With HSE06, we obtain for Na2AgPO4(100) (I-42m, tetragonal) (film thickness 12.1 Å) a conduction band minimum below the vacuum level of 3.49 eV. Calculations on Bi2Te2Se(100) (P2_1/m, monoclinic) (film thickness 12.3 Å) with r²SCAN yield a conduction band minimum below the vacuum level of 4.52 eV. Calculations on stannite Cu2HgGeTe4(100) (film thickness 6.1 Å) with HSEsol+SOC yield a conduction band minimum below the vacuum level of 4.42 eV. With r²SCAN, we obtain for Rb2KCoH6(110) (Fm-3m, cubic) (film thickness 11.7 Å) a conduction band minimum below the vacuum level of 1.18 eV.